DFT results

Calculations on Zn2SnO4 (P4122) doped with 3.1×10^21 cm^-3 Mo on Zn sites (12.5% substitution) (charge-neutral periodic doping, site bonded to 6 oxygen atoms, cell fixed to the undoped r2SCAN lattice, no spin-orbit interaction) with HSE06 on r2SCAN geometries (remark: this method missed its lab check) yield a cc component of the optical mass tensor for undoped host bands rigidly filled to the same electron density of 0.556 m_e and a conductivity effective mass perpendicular to c (pristine host, rigid-band model, same electron density) of 0.573 m_e. With TASK on r2SCAN geometries, we obtain for Ta-substituted α-Ga2O3 (R-3c, 1.56% Ta on the Ga site, 6.5×10²⁰ cm⁻³) (neutral dopants repeated periodically, r2SCAN lattice constants of the undoped host, site symmetry 1, SOC neglected) (remark: the same calculation in HSE06 missed its lab check; another form is close in energy, and other methods may prefer it; dopant states pin the Fermi level, so the carrier count is an estimate) a cc component of the optical mass tensor for undoped host bands rigidly filled to the same electron density of 0.390 m_e and a conductivity effective mass perpendicular to c (pristine host, rigid-band model, same electron density) of 0.372 m_e.